Simulation summary

## amorphous Al2O3 with 7.2 OH per nm², Si atom (bonded to 4 O) of intact adsorbed Si(OEt)4, coverage 0.45 per nm²
r2SCAN+rVV10 results
remark: one small patch, and a learned potential made the glass; the surface is metastable, as it has a lower form
smallest bond length d(Si–O): 1.61 Å
longest Si–O bond length: 1.67 Å
height z (z = 0 at the top heavy atom of the adsorbate-free surface): 0.7 Å